Simulation summary

MgCu2SiSSe3 (space group Cm), Cl substituting for S, 1 in 4 by DFT (r2SCAN) -> calculated largest spacing between adjacent energy levels near the Fermi level 0.712 eV, calculated electronic gap between occupied and empty levels 0.712 eV
Cs2PtH4 (space group P4_2/mnm), neutral Pt_i defect, simulation box of 28 atoms by vdW-DF3-opt1 -> calculated largest spacing between adjacent energy levels near the Fermi level 2.124 eV, calculated electronic gap between occupied and empty levels 2.124 eV